MS-PBEl predicts that TiIrZnGa (F-43m) has a hole conductivity effective mass (directional harmonic mean) of 0.443 m0. r²SCAN gives Sr₂CdO₃ (Immm, No. 71) (remark: doubtful) a hole conductivity effective mass (directional harmonic mean) of 1.162 m0.